Calculated properties

[HSE06] double perovskite Ba2ScNbO6: computed E_gap = 4.23 eV
[r²SCAN] tetradymite-type Bi2Te2Se in R-3m: e-ph coupling parameter for 0.1 doped holes per atom using the r²SCAN functional = 0.46, ω_log (r2SCAN, 0.1 holes/atom) = 6.1 meV, r2SCAN superconducting transition temperature from anisotropic theory with 0.1 holes per atom = 0.6 K, r2SCAN Tc for p-type doping of 0.1 holes per atom = 0.5 K